Simulation summary

| formula | symmetry | theory | remark | calculated least direct gap [eV] |
|---|---|---|---|---|
| DySbTe3 | R3m | HSE06+D3 | 4f levels left out | 0.93 |